{"compound": "D022 zirconium trialuminide", "method": "GGA-PBEsol", "lowest optical phonon frequency at Γ (imaginary shown as negative) [cm⁻¹]": 135.6}
{"compound": "potassium aluminum silicide KAlSi", "space_group": "P6̄m2, hexagonal", "method": "GAM", "lowest optical phonon frequency at Γ (imaginary shown as negative) [cm⁻¹]": 102.1}